Task: estimate the r2SCAN+D3(BJ)-ATM result for Zr<sub>2</sub>SSe<sub>2</sub>Te (Cm) (uniaxial [010] strain of -1.5%).
Answer: calculated band gap 0.00 eV

Task: estimate the mTASK result for Cd<sub>2</sub>Mg<sub>4</sub>TeSe<sub>5</sub> (P1).
Answer: calculated band gap 4.05 eV

Q: What does hybrid DFT (HSE06) give for aluminium arsenate (Cmcm) (lattice parameters set to AlPO<sub>4</sub> values)?
A: The calculated band gap is 5.52 eV.

Task: estimate the hybrid DFT (HSE06) result for TiCsO<sub>6</sub>I (P312) (-3% biaxial strain parallel to (0001), zero out-of-plane strain).
Answer: calculated band gap 4.04 eV

Q: What does DD-RSH-CAM give for Ba4SiGeS4Se4 (Pm)?
A: The calculated band gap is 3.89 eV.

Q: What does hybrid DFT (HSE06) give for CdAg<sub>2</sub>SiSe<sub>4</sub> (I-42m)?
A: The calculated band gap is 1.35 eV.

Q: What does hybrid DFT (HSE06) give for SnCu<sub>2</sub>Sb (R-3m) (lattice parameters set to Au<sub>2</sub>SnSb values)?
A: The calculated band gap is 0.00 eV.

Task: estimate the SCAN result for Na<sub>2</sub>CsAs (Fm-3m).
Answer: calculated band gap 1.15 eV

Q: What does PBEsol+SOC give for L21 AlCo<sub>2</sub>Nb (under +1.5% shear between [001] and [110])?
A: The calculated band gap is 0.00 eV.

When PtSe2 (1T, P-3m1) is measured, the band gap is 0.62 eV (film, bilayer, scanning tunneling spectroscopy).
Q: What does HSE06+D3(BJ) give for platinum diselenide (R-3m) (external pressure of 2 GPa)?
A: The calculated band gap is 0.00 eV.

Task: estimate the hybrid DFT (HSE06) result for MgCd4S5 (I-4).
Answer: calculated band gap 2.54 eV

Q: What does DFT (LDA) give for GaIn<sub>3</sub>P<sub>3</sub>As (Amm2) ((001)-plane biaxial strain: +3%) (remark: doubtful: the gap is so narrow that the bands may be crossed or inverted)?
A: The calculated band gap is 0.11 eV.

Task: estimate the hybrid DFT (HSE06) result for In<sub>3</sub>PtPd<sub>2</sub> (P-3m1).
Answer: calculated band gap 0.00 eV

Task: estimate the HSE12s result for TiTaMo4 (Cmmm).
Answer: calculated band gap 0.00 eV

Q: What does DFT (PBEsol) give for TiLi<sub>2</sub>K<sub>2</sub>Se<sub>4</sub> (C222) (under +1.5% shear between [100] and [001])?
A: The calculated band gap is 1.66 eV.

Q: What does TPSSh give for ZnSrOTe (Cmc2<sub>1</sub>)?
A: The calculated band gap is 2.51 eV.

Q: What does hybrid DFT (HSE06) give for BiEu<sub>2</sub>Sb<sub>2</sub> (Immm)?
A: The calculated band gap is 0.00 eV.

Task: estimate the DFT (LDA) result for Ge2BiAsTe5 (Cm) (remark: doubtful: the gap is so narrow that the bands may be crossed or inverted).
Answer: calculated band gap 0.14 eV

Q: What does HISS give for Zn<sub>3</sub>SrSi (I4mm)?
A: The calculated band gap is 0.00 eV.

Q: What does RS-DDH give for CdBa<sub>2</sub>B<sub>2</sub>O<sub>6</sub> (C2/m) (uniaxial [010] strain of +1%)?
A: The calculated band gap is 6.20 eV.

Q: What does DFT (r2SCAN) give for Ba<sub>2</sub>NF (R-3m) (external pressure of 4 GPa)?
A: The calculated band gap is 1.04 eV.

Q: What does DFT (PBEsol) give for Al<sub>5</sub>P<sub>3</sub>Se<sub>3</sub> (Pmm2)?
A: The calculated band gap is 0.80 eV.

Q: What does hybrid DFT (HSE06) give for orthorhombic indium vanadate (uniaxial [100] strain of -1.6%)?
A: The calculated band gap is 4.75 eV.

Q: What does hybrid DFT (HSE06) give for Ti3Mo2Ni (P4/mmm) (on the lattice of Ti3Mo2Al)?
A: The calculated band gap is 0.00 eV.